Computed values

Q: What does GLLB-SC give for beta-quartz silica (remark: doubtful)?
A: The directional harmonic mean hole mass ⟨1/mh*⟩⁻¹ is 5.195 m0.

Task: estimate the PBE result for KLaHfZrO₆ in F-43m, No. 216 (remark: doubtful).
Answer: directional harmonic mean hole mass ⟨1/mh*⟩⁻¹ 1.310 m0

Task: estimate the PBEsol result for a 2D sheet of As₂Te₃ (arsenic telluride).
Answer: directional harmonic mean hole mass ⟨1/mh*⟩⁻¹ 0.313 m0

Q: What does PW91 give for MgZnO2 in P3m1 (-1% biaxial strain in the (0001) plane)?
A: The directional harmonic mean hole mass ⟨1/mh*⟩⁻¹ is 0.844 m0, the strain energy per atom is 1.636 meV atom⁻¹ and the ⟨σ∥⟩ (tension positive) is -2.047 GPa.